crystal, method, result
RuCl₄/RuAl(100) (Al-terminated), rev-vdW-DF2, ΔZPE of adsorption 0.04 eV; net atoms-in-molecules (AIM) charge of the adsorbate -2.73 e; work function change upon adsorption at one adsorbate per 1.07 nm² 1.18 eV; highest unscaled harmonic adsorbate frequency ω_max 294 1/cm
cyclo[CH(SiCl₃)CHCHCHCH] on the Ni termination of δ-Ni₂Si(100) (cell axes b < a < c), rev-vdW-DF2, ΔZPE of adsorption 0.01 eV; net atoms-in-molecules (AIM) charge of the adsorbate -0.23 e; work function change upon adsorption at one adsorbate per 1.05 nm² -0.17 eV; highest unscaled harmonic adsorbate frequency ω_max 3106 1/cm